| crystal | system | theory | remark | result |
|---|---|---|---|---|
| free-standing (001) slab of monoclinic (P21/c) Hf₀.₅Zr₀.₅O₂ with 6 cation layers | layered Hf/Zr ordering, 1 adsorbed NH₃ per face, 27 Å² surface cell | one-shot HSE06 on r2SCAN+rVV10 orbitals and geometries | this method missed its lab check; sensitive to the arrangement of H; the k-mesh can miss a band edge | ionisation energy (from the bulk band edge, face with the higher vacuum level) 7.32 eV; ionisation energy (from the bulk band edge, face with the lower vacuum level) 7.16 eV |
| isolated slab with 8 metal-atom layers built from bulk ferroelectric Pca21 HfO₂ in the (100) orientation | in-plane variable-cell relaxation, area A taken as cut, bare surfaces, polar axis ∥ [001] | r2SCAN+rVV10 | not checked against measurements; the k-mesh can miss a band edge | ionisation energy (mean of both faces) 8.05 eV; electron affinity (mean of both faces) 3.43 eV; calculated band gap (counting any surface states) 4.62 eV |
| a free-standing (101) film of 6 cation layers cut from rutile (P42/mnm) SnO2 | bare | one-shot HSE06 on r2SCAN+rVV10 orbitals and geometries | not checked against measurements; the k-mesh can miss a band edge | ionisation energy (mean of both faces) 8.39 eV |
| isolated slab with 8 metal-atom layers built from bulk ferroelectric Pca21 ZrO₂ in the (101) orientation | polar along c, each face carrying 1 NH in place of 1 O per 37 Å² | one-shot HSE06 on r2SCAN+rVV10 orbitals and geometries | not checked against measurements; it may have no barrier to the lower form; sensitive to the arrangement of H; only metastable; the k-mesh can miss a band edge | ionisation energy (polarization's positive face) 4.15 eV; ionisation energy (polarization's negative face) 6.42 eV; electron affinity (polarization's positive face) 1.42 eV; electron affinity (polarization's negative face) 3.69 eV; calculated band gap (counting any surface states) 2.74 eV |